## HfZr$_{2}$TaN$_{4}$ (P3m1)
hybrid DFT (HSE06) results
density of states within about 0.4 eV of the Fermi level: 0.282 states/eV per atom

## laurionite-type SrHOI (010) surface, 10.5 Å film
DFT (r2SCAN) results
electron affinity: 1.39 eV

## La$_{3}$YPt$_{8}$ (Cm), Cu$_\text{Pt}$ (site 1 of 4), 1 in 24
DFT (PBEsol) results
substitution energy: 1.07 eV

## Po$_{3}$Bi$_{2}$ (R$\bar{3}$m), two-dimensional (2D) nanosheet, 1 layer
TASK results
calculated smallest direct gap: 1.365 eV